Simulation summary

r2SCAN+rVV10 predicts that the (110) surface of PbYb2S4 (Pnma) (ending in S (out of Pb2S2) over Yb (out of YbS), half a plane of S, S (out of YbS), YbS, Pb2S (out of Pb2S2) and YbS) has a workfunction of 4.94 eV.
r2SCAN+rVV10 on a learned potential's paths gives Br migration by the interstitial mechanism in EuOBr (P4/nmm) (path: the easiest) an E_mig of 0.01 eV.
r2SCAN+rVV10 with HSE06 band edges predicts that a substitutional Cr impurity at the W site in tungstenite (WS₂) (P6₃/mmc) has a ZPL energy for hole capture by the -1 charge state of 1.17 eV, a d_FC (hole capture, initial charge state -1) of 0.13 eV, a mean phonon energy E_ph for capture of a hole by the -1 charge state of 29 meV, a HR factor S, lower limit (h⁺ capture, charge state -1) of 4.4, a classical hole capture barrier from the configuration coordinate diagram (initial charge -1) of 2.16 eV and a free-to-bound emission peak (radiative hole capture, initial q = -1) of 1.04 eV.
r2SCAN with HSE06 band edges predicts that a Ba vacancy defect in double perovskite Ba₂DySbO₆ (remark: further charges may be stable) has a PL FWHM (300 K, electron capture, initial charge -1) of 0.60 eV.
HSE gives a (0001) slab of Ca₂Pt₃O₈ (R-3m) (outermost layer Ca, subsurface 3 O, from the bulk band edges) an electron affinity (EA) of 1.16 eV.
r²SCAN predicts that a (111) slab of Heusler Ni₂TiIn (outermost layer Ti, subsurface Ni and, on the other side, outermost layer Ni, subsurface In) has a mean surface excess energy per unit area of 1.99 J/m^2 and an average of the principal surface stresses (mean of both faces, tension positive) of 1.0 N/m.
r²SCAN gives a (101) slab of LiCa₂InGe₂ (Pnma) (outermost layer Li, subsurface LiGe, from the bulk band edges) an ionisation energy of 3.16 eV.
r²SCAN predicts that a (110) slab of Ru₃Sn₇ (Im-3m) (outermost layer Sn, subsurface Ru and, on the other side, outermost layer Ru, subsurface Sn) has a mean surface excess energy per unit area of 1.19 J/m^2 and an average of the principal surface stresses (mean of both faces, tension positive) of 0.9 N/m.
r2SCAN+rVV10 predicts that a (100) slab of In₄(P₂S₆)₃ (P2₁/c) (outermost layer 9 S, subsurface 3 P) has a cleavage energy per unit area of 16.8 meV Å⁻² and an isotropic surface stress f (tensile positive) of 0.0 N/m.
r²SCAN predicts that a Si–Zr defect pair (Si_Sc–Zr_Sc) in cubic Sc₂O₃ has an E(+2/+1) - E_VBM of 3.91 eV, an E(+1/0) - E_VBM of 4.09 eV, an E(0/-1) - E_VBM of 4.52 eV and an E(-1/-2) - E_VBM of 4.60 eV.
r2SCAN+rVV10 with HSE06 band edges gives a Ge vacancy defect in Cd₂Ge₂As₃P (C2) (optimal growth conditions for forming the defect) a defect formation energy of the +2 charge state for E_F at the valence band edge of 1.60 eV, a defect formation energy of the 0 charge state for E_F at the valence band edge of 1.44 eV, a defect formation energy of the -1 charge state for E_F at the valence band edge of 2.44 eV, a defect formation energy of the -2 charge state for E_F at the valence band edge of 3.31 eV and a defect formation energy of the -3 charge state for E_F at the valence band edge of 4.78 eV.
r2SCAN with HSE06 band edges gives a substitutional As impurity at the Si site in Os₂Si₃ (Pbcn) (8d site (0.13, 0.4, 0.4), growth conditions most favorable to the defect) a defect formation energy at mid-gap of 0.55 eV.
r2SCAN+rVV10 with HSE06 band edges predicts that Mg on Tb's site in CsTbZnSe3 (Cmcm) (in the growth that favours it most) (remark: further charges may be stable) has a defect formation energy at mid-gap of -0.22 eV.
HSE predicts that a (100) slab of Rb₂WS₄ (Pnma) (outermost layer RbS₂, subsurface S, a half-occupied layer of W and Rb, from the bulk band edges) has an ionisation energy of 6.22 eV.
HSE predicts that a N–vacancy defect pair (N_O–Vac_O) in HfSiO₄ (I4₁/amd) (remark: the host may rearrange around N_O–v_O(+7); N_O–v_O(+7) may not be converged; N_O(+5) may not be converged; the host may rearrange around N_O(+5)) has an association energy ((N_O–Vac_O)••••••• from N_O••••• + Vac_O••, energy released on pairing) of -2.10 eV.
r2SCAN with HSE06 band edges gives a substitutional Li impurity at the Mg site in cordierite (Mg₂Al₄Si₅O₁₈) (remark: further charges may be stable) a number of unpaired electrons (q = 0) of 1 and a number of unpaired electrons (q = -1) of 0.00.
r²SCAN predicts that the (001) surface of CaPtP (Pmc21) (ending in Ca over P) has a workfunction of 3.17 eV.
r2SCAN with HSE06 band edges gives a Sr-on-Ca antisite in SrCa₃Hf₄O₁₂ (Pm) (1b site (0.5, 0.5, 0.41), under growth conditions most favorable to the defect) a defect formation energy of the 0 charge state for E_F at the valence band edge of 0.06 eV.
r²SCAN gives a (001) slab of MoB (I4₁/amd) (outermost layer B, subsurface Mo) an outward relaxation of surface B atoms relative to the slab center of -0.26 Å.
r2SCAN+rVV10 with HSE06 band edges gives a Cd vacancy defect in AgCd₂GaSe₄ (I-42m) (remark: further charges may be stable) a number of unpaired electrons (q = -1) of 1 and a number of unpaired electrons (q = -2) of 0.00.
HSE predicts that a (10-1) slab of SnSbBS₄ (P2₁) (outermost layer Sn, subsurface S, from the bulk band edges) has an ionisation energy of 5.69 eV.
r2SCAN+rVV10 with HSE06 band edges predicts that a substitutional Zr impurity at the Tb site in Cs₃Tb₂DyS₆ (C2/m) (remark: further charges may be stable) has a N_unpaired (excluding 4f, q = +1) of 0.00 and a N_unpaired (excluding 4f, q = 0) of 1.
r2SCAN with HSE06 band edges predicts that Y vacancy in YBO2Se (Cmc21) has a PL FWHM (300 K, electron capture, initial charge -2) of 0.47 eV.
r2SCAN+rVV10 with HSE06 band edges gives an As-on-Al antisite in In₃AlAs₄ (P-43m) a number of unpaired electrons (q = +2) of 0.00, a number of unpaired electrons (q = +1) of 1 and a number of unpaired electrons (q = 0) of 0.00.
r²SCAN gives the (0001) surface of CaIr3Si7 (R-3c) (ending in half a plane of Ca over 3 Si) a surface formation energy of 1.68 J/m^2.
r2SCAN+rVV10 gives the silicon–tellurium anti-site defect pair in Y₈SiTe₃Se₃ (R-3m) (charge: 0) a formation energy of a close antisite pair of 0.35 eV.
r2SCAN with HSE06 band edges predicts that a substitutional Cl impurity at the O site in edgarbaileyite (Hg₆Si₂O₇) (Wyckoff position 8j (0.19, 0.18, 0.26), chemical potentials set by the decomposition products) has a defect formation energy at mid-gap of 2.37 eV.
r²SCAN predicts that the (010) surface of LiLa2SbO6 (P21/c) (ending in O over O) has an energy of filled surface states above the top of the valence band of 0.41 eV, a bulk CBM minus lowest unoccupied surface-state energy of 0.76 eV and an isotropic surface stress f (tensile positive) of -0.3 N/m.
r2SCAN+U gives a (110) slab of γ-Ni₂SiO₄ (outermost layer a half-occupied layer of NiO₂, subsurface NiSiO₂) an on-site magnetic moment μ of the outermost Ni atoms of 1.61 μ_B.
r²SCAN gives a (112) slab of LaPdAuGe₂ (P4/nmm) (outermost layer Pd, subsurface Ge) an outward relaxation of surface Pd atoms relative to the slab center of -0.45 Å.
r2SCAN with HSE06 band edges predicts that the O self-interstitial in SrZnO₂ (Pnma) has a ZPL energy for hole capture by the -2 charge state of 2.36 eV, a d_FC (hole capture, initial charge state -2) of 1.00 eV, a mean phonon energy E_ph for capture of a hole by the -2 charge state of 33 meV, a HR factor S, lower limit (h⁺ capture, charge state -2) of 30.2, a classical hole capture barrier from the configuration coordinate diagram (initial charge -2) of 0.46 eV and a free-to-bound emission peak (radiative hole capture, initial q = -2) of 1.36 eV.
r²SCAN gives a (001) slab of YFeSi (P4/nmm) (outermost layer Y, subsurface Si) an isotropic surface stress f (tensile positive) of 1.1 N/m.